DFT results

Task: estimate the rev-vdW-DF2 result for solid Ce2(dme)3(hfac)6 (molecular solid, space group P21/c, 2 f.u. per primitive cell, ordered approximation to the disordered crystal).
Answer: Ce-O bond length (avg.) 2.543 Å, shortest intermolecular F···H distance 2.39 Å, shortest intermolecular F···C distance 3.12 Å and shortest intermolecular fluorine–fluorine contact distance 2.83 Å